DFT results

Q: What does DFT (r2SCAN) give for ZnAlAsS (space group R3m, #160) (at 300 kelvin)?
A: The cutoff frequency for 50% of the phonon heat transport is 54 cm^-1 and the cutoff frequency for 90% of the phonon heat transport is 114 cm^-1.